{"formula": "baddeleyite (zirconium dioxide)", "case": "Ag incorporated on the Zr sublattice, charge -2, spin 1/2, about C1 symmetry, nucleus: Zr with 7 O at 1.99 to 2.28 Å, 3.71 Å from the atom with the most spin", "xc": "hybrid DFT (HSE06)", "remark": "hardly checked against measurements for such a metal; the isotropic part is numerically unsure by about 3 MHz; the isotropic part lacks core polarization", "a_iso(⁹¹Zr) [MHz]": -9.57}
{"formula": "ordered Hf0.5Zr0.5O2", "sg": "Pc, No. 7", "case": "W–vacancy complex (W_Hf–V_Zr), polar orthorhombic phase, Hf and Zr in alternate (001) planes, charge -3, spin 1/2, about C1 symmetry, nucleus: Zr with 7 O at 2.04 to 2.25 Å, 3.47 Å from the atom with the most spin", "xc": "hybrid DFT (HSE06)", "remark": "hardly checked against measurements for such a metal; the isotropic part is numerically unsure by about 3 MHz; the isotropic part lacks core polarization", "a_iso(⁹¹Zr) [MHz]": -12.9}
{"formula": "tetragonal ZrSiO4 (zirconium silicate)", "sg": "I41/amd, No. 141", "case": "oxygen–silicon divacancy (V_O–V_Si), charge -1, spin 1/2, about C1 symmetry, nucleus: Zr with 8 O at 1.92 to 2.38 Å, 4.51 Å from the atom with the most spin", "xc": "DD-PBE0 on HSE06 geometries", "remark": "this charge is never the stable one; the isotropic part is numerically unsure by about 3 MHz; the isotropic part lacks core polarization", "a_iso(⁹¹Zr) [MHz]": -3.81}